Computed values

We ran r2SCAN meta-GGA on ordered Ba5Sb0.5P3.5 (C2, No. 5) and found that its average P nearest-neighbor distance is 2.700 Å and its average Sb nearest-neighbor distance is 3.406 Å.

When MoSeTe (P-3m1, No. 164) is calculated with PBEsol+DMFT, the largest paramagnetic-state d-shell local moment at long times is 0.266 μ_B, the maximum equal-time d-shell moment is 1.875 μ_B and the quasiparticle mass enhancement 1/Z is 1.173.

When ordered CdS0.8Se0.2 (Imm2, No. 44) is calculated with PET-OMat-S (machine-learned potential), the volume per atom is 27 Å³/atom.

We ran SOGGA11 on scandium aluminum fluoride (ScAlF6) (Fm-3m, No. 225) (remark: doubtful) and found that its directionally averaged hole effective mass (harmonic mean) is 3.688 mₑ.

We ran HSE06 hybrid DFT on TeO3 (R-3c) (+1.5% uniaxial strain along [0001]) and found that its computed minimum direct energy gap is 2.815 eV.

We ran r2SCAN meta-GGA on copper gold aluminum oxide (CuAuAl2O4) (P-6m2, No. 187) (1 + 1 superlattice) and found that its directionally averaged hole effective mass (harmonic mean) is 0.478 mₑ and its highest phonon frequency at q = 0 for the cell used in the calculation is 829.4 cm^-1.

We ran r2SCAN meta-GGA on Al3InP3Sb (Pmm2, No. 25) (+1.5% biaxial strain in the (001) plane) (remark: without LO-TO splitting) and found that its ω_max(Γ) is 417 cm^-1.

We ran TM on Sc3GeSe2 (Immm) and found that its E_form is -1.5 eV atom⁻¹.

When zirconium ruthenium silicide (ZrRu2Si2) (I4/mmm, No. 139) is calculated with DFT (PBEsol), the volume per atom is 15 Å³/atom.

When ordered Sr0.5Ca1.5Cu (P4mm, No. 99) is calculated with PET-MAD-S 1.6 (machine-learned potential) (remark: without LO-TO splitting), the ω_max(Γ) is 179 cm^-1.

When lanthanum aluminum selenide (La2Al2Se) (R-3m, No. 166) is calculated with PET-MAD-S 1.6 (machine-learned potential) (remark: without LO-TO splitting), the ω_max(Γ) is 366 cm^-1.

We ran DFT (PBEsol) on Tl2Fr2IBr3 (Pm, No. 6) and found that its volume per atom is 43 Å³/atom.